Simulation summary

With HSE06 ΔSCF on r²SCAN+rVV10 geometries, we obtain for a C atom (bonded to 2 N, and to Si of the surface) of intact adsorbed 1,3-dimethylimidazol-2-ylidene on amorphous SiO₂ surface with Si-CH₃ species at an areal density of 4.1 nm⁻² (areal coverage of 0.69 per square nanometer) (remark: not checked against measurements; one small patch, and a learned potential made the glass) a core-level C 1s binding-energy shift (relative to C bonded to 2 N in gaseous IMe) of 1.37 eV.